{"formula": "monoclinic HfO2", "sg": "P21/c", "case": "vacancy of O next to a vacancy of O, charge +1, spin 1/2, on the O site with 4 Hf at a mean 2.20 Å and the O site with 3 Hf at a mean 2.08 Å, about C1 symmetry, nucleus: Hf with 6 O at 2.04 to 2.22 Å, 6.28 Å from the atom with the most spin", "xc": "PBEsol on HSE06 geometries", "remark": "hardly checked against measurements for such a metal; the orbital term is left out, and may be large; the isotropic part lacks core polarization", "isotropic ¹⁷⁷Hf hyperfine coupling a [MHz]": 37.9, "axial ¹⁷⁷Hf hyperfine coupling b (A∥ = a + 2b) [MHz]": 4.27}
{"formula": "HfZrO₄", "sg": "Pc, No. 7", "case": "substitutional Ti on the Hf site, polar orthorhombic phase, Hf and Zr in alternate (001) planes, charge -2, spin 1, about C1 symmetry, nucleus: Hf with 7 O at 2.06 to 2.29 Å, 3.53 Å from the atom with the most spin", "xc": "HSE06", "remark": "hardly checked against measurements for such a metal; the isotropic part lacks core polarization", "isotropic ¹⁷⁷Hf hyperfine coupling a [MHz]": 2.80, "axial ¹⁷⁷Hf hyperfine coupling b (A∥ = a + 2b) [MHz]": 0.13}